According to DFT (r2SCAN), Ni$_3$IrB$_2$ (C2/m, #12) has a Ni 3d orbital occupancy per atom of 8.8, a mean energy of the filled nickel 3d states measured from the Fermi level of -2.31 eV, an Ir 5d orbital occupancy per atom of 7.9, a mean energy of the filled iridium 5d states measured from the Fermi level of -3.87 eV, a B 2p orbital occupancy per atom of 2.6 and a mean energy of the filled boron 2p states measured from the Fermi level of -4.91 eV.

At the DFT (r2SCAN) level, MgPt2Zn (P4/mmm) shows a Pt 5d partial density of states at the Fermi level per eV per Pt atom of 0.16 and a Zn 3d partial density of states at the Fermi level per eV per Zn atom of 0.009.

According to DFT (r2SCAN), Ca$_2$Cu$_5$Zn$_5$ (Pmmm, #47) has a resistivity × MFP, worst axis of 14.1 ×10⁻¹⁶ Ω m².

At the hybrid DFT (HSE06) level, SrLa$_2$Co$_3$O$_9$ (P$\bar{1}$, #2) shows a computed VBM–CBM gap of 1.49 eV.

According to r²SCAN+rVV10, HgCd$_2$Se$_2$S (Cmc2$_1$, #36) has a mean Bader atomic volume of mercury of 26.3 Å³, a mean Bader atomic volume of cadmium of 21.6 Å³, a mean Bader atomic volume of selenium of 33.5 Å³ and a mean Bader atomic volume of sulfur of 28.1 Å³.

According to DFT (r2SCAN), Pd$_3$AuSn (C2/c, #15) has a spectral reflectance R(λ) at 450 nm of 48 %, a spectral reflectance R(λ) at 550 nm of 56 %, a spectral reflectance R(λ) at 633 nm of 59 % and a spectral reflectance R(λ) at 650 nm of 59 %.

According to DFT (r2SCAN), CeVO$_4$F (C2/m, #12) has a V$_{zz}$ at the F nucleus of 3.49 ×10²¹ V/m² and an EFG asymmetry (F) of 0.20.

At the DFT (r2SCAN) level, Ca$_2$MgAsN (P4/mmm, #123) shows an Im ε$_{inter}$ at ħω = 0.5 eV of 2.5, an Im ε$_{inter}$ at ħω = 0.75 eV of 2.4, an Im ε$_{inter}$ at ħω = 1 eV of 2.3, an Im ε$_{inter}$ at ħω = 1.25 eV of 2.2, an Im ε$_{inter}$ at ħω = 1.5 eV of 2.2 and an Im ε$_{inter}$ at ħω = 2 eV of 2.4.